Calculations on B interstitial at the 90° Shockley partial dislocation in Si (Fd-3m) (Burgers vector 1/6⟨112⟩, line along ⟨110⟩, glide plane (111), core structure: glide set, with the double-period reconstruction, one defect per 15.4 Å of line) with DFT (r2SCAN) (remark: not checked against measurements) yield an ε(0/-1) − E_VBM,bulk at the core of 0.52 eV and a bulk defect level (+1/-1) above Ev of 0.64 eV.
With DFT (r2SCAN), we obtain for O on C's site at the Si core of the 30° Shockley partial in SiC (F-43m) (Burgers vector 1/6⟨112⟩, line along ⟨110⟩, glide plane (111), core structure: glide set, with its core atoms paired along the line, one defect per 12.3 Å of line) (remark: not checked against measurements) an ε(+2/+1) − E_VBM,bulk at the core of 1.20 eV, an ε(+1/0) − E_VBM,bulk at the core of 1.24 eV, a bulk defect level (+2/+1) above Ev of 1.43 eV and a bulk defect level (+1/0) above Ev of 1.69 eV.
Calculations on interstitial copper at the 90° Shockley partial with an arsenic core in GaAs (F-43m) (Burgers vector 1/6⟨112⟩, line along ⟨110⟩, glide plane (111), core structure: glide set, with the double-period reconstruction, one defect per 16.0 Å of line) with DFT (r2SCAN) (remark: not checked against measurements; includes the potential of a charged line, which depends on the cell) yield an ε(-1/-3) − E_VBM,bulk at the core of 0.48 eV.
With DFT (r2SCAN), we obtain for B on Ga's site at the perfect basal screw dislocation in GaN (P63mc) (Burgers vector 1/3⟨11-20⟩, line along ⟨11-20⟩, core structure: shuffle set, in the middle of a six-membered ring, one defect per 12.7 Å of line) (remark: not checked against measurements) an ε(+1/0) − E_VBM,bulk at the core of 0.73 eV.